Calculated properties

m-ZrO2 (001) slab in vacuum (P21/c, 6 cation layers), 2×1 cell, bare, 1 Nb on Zr sites and 1 N on O sites per 54 Å² cell, dopants in the outermost cation layer by PBEsol on r2SCAN+rVV10 geometries (remark: not checked against measurements) -> solution energy of Nb taking up monoclinic NbON and giving off monoclinic ZrO2 -0.126 eV per Nb, doping-induced shift of the dopant-side vacuum level relative to the far-side vacuum level -0.26 eV